Calculated properties

Task: estimate the r2SCAN+rVV10 result for K3CeP2 in Ibam.
Answer: average volume of potassium atoms by Bader partitioning 26.9 Å^3, average volume of cerium atoms by Bader partitioning 24.9 Å^3 and average volume of phosphorus atoms by Bader partitioning 54.8 Å^3

Q: What does r2SCAN+rVV10 give for AgNb2S4 in P3m1?
A: The average volume of silver atoms by Bader partitioning is 19.5 Å^3, the average volume of niobium atoms by Bader partitioning is 13.0 Å^3 and the average volume of sulfur atoms by Bader partitioning is 21.6 Å^3.

Q: What does r2SCAN+rVV10 give for Rb$_{4}$ScU$_{3}$S$_{8}$ in No. 166?
A: The average volume of rubidium atoms by Bader partitioning is 27.1 Å^3, the average volume of scandium atoms by Bader partitioning is 11.0 Å^3, the average volume of uranium atoms by Bader partitioning is 21.4 Å^3 and the average volume of sulfur atoms by Bader partitioning is 31.2 Å^3.

Q: What does r²SCAN give for Au$_{4}$Ga$_{3}$Sn$_{3}$ in No. 156?
A: The average volume of gold atoms by Bader partitioning is 24.6 Å^3, the average volume of gallium atoms by Bader partitioning is 17.0 Å^3 and the average volume of tin atoms by Bader partitioning is 21.9 Å^3.